Computed values

According to RPBE, a single Ru adatom on 3% biaxially tensile-strained Au(111) (remark: not checked against measurements; the adatom is metastable, as it's lower once it enters or rearranges the surface; probably depends on the cell's size) has a barrier for exchange with a surface atom of 0.087 eV.